First-principles data

Crystal, System, Theory, W-C distance (min.) [Å]
gaseous W(CO)5(CNMe)⁻, "doublet, in loosely held pieces, anion of: pentacarbonyl(methyl isocyanide)tungsten", ωB97X-D3(BJ), 1.951